First-principles data

transition-state theory on optB88-vdW//r2SCAN+rVV10 (no better than guessing on published processes) predicts that the initial uptake of tricarbonyl(trimethylenemethane)ruthenium after the inhibitor (dimethylamino)trimethylsilane (100 Pa; a layer with a one-molecule gap in each cell wherever it stays) on bare Ru(0001) versus 4H-SiC(0001), with one OH on each top Si atom (precursor at 10 Pa) (remark: r2SCAN+rVV10 missed its lab check on sticking probabilities; first steps on ideal surfaces, not a film's selectivity; this approach missed its lab check on selectivity; uptake on Ru(0001) may be too high; uptake on hydroxylated SiC may be too high) has a log10 of the uptake rate on Ru(0001) over that on hydroxylated SiC at 150 °C of 18.7, a log10 of the uptake rate on Ru(0001) over that on hydroxylated SiC at 250 °C of 15.8 and a log10 of the uptake rate on Ru(0001) over that on hydroxylated SiC at 350 °C of 13.9.